First-principles data

Task: estimate the HSE result for Ga on Si's site next to N on O's site in α-quartz SiO2 (space group P3221) (charge 0, spin 1, about C1 symmetry, nucleus: O with 1 Si at 1.59 Å and 1 Ga at 1.77 Å, 2.86 Å from the atom with the most spin).
Answer: isotropic hyperfine interaction with the oxygen-17 nucleus -2.65 MHz, oxygen-17 anisotropic hyperfine constant b, defined by A∥ = a + 2b -1.46 MHz, ¹⁷O NQCC -4.84 MHz, ηQ 0.47, net unpaired spin inside the atomic Voronoi polyhedron 0.013 electrons and atomic s spin population ρs (PAW sphere) 0.001 electrons